Calculated properties

LuTe3 (P21/m)
functional: a learned potential, on a structure that the potential relaxed and DFT didn't
equilibrium volume V0 from ML force field relaxation only (no DFT relaxation): 32.57 Å³/atom
MLIP formation energy (MLIP-relaxed structure, no DFT relaxation): -0.863 eV atom⁻¹
ML-potential decomposition energy (negative if stable, structure relaxed by the potential and not by DFT): 126 meV per atom

Bi3SrBa6KTe3 (R3)
functional: r2SCAN+rVV10
bulk modulus K: 27 GPa

ZnFe2Se4O16 (P-1)
functional: r2SCAN+U
ρ_calc: 3.27 g cm⁻³
decomposition energy (negative if stable): 24 meV per atom

Nb2BiS4 (R-3m)
functional: optB88-vdW
magnetic moment per atom: 0.00 μ_B/atom

Cu4BiNa2O8 (Ibam)
functional: r2SCAN
cell volume per atom: 12.2 Å³/atom

Si20S39 (P1)
functional: r2SCAN+rVV10
decomposition energy (negative if stable): 48 meV per atom

ZrMgN2 (R-3m), neutral missing N atom (v_N), under nitrogen-rich conditions
functional: r2SCAN
E_form: 3.74 eV

Zn16Sn15TeO48 (R3)
functional: r2SCANh
E_form: -1.71 eV atom⁻¹